DFT results

W2AgSe2S2I (Pc, No. 7); r2SCAN+rVV10; calculated VBM–CBM gap: 0.95 eV
Fe3MnTh4Si4 (P-42m, No. 111); r2SCAN; calculated VBM–CBM gap: 0.00 eV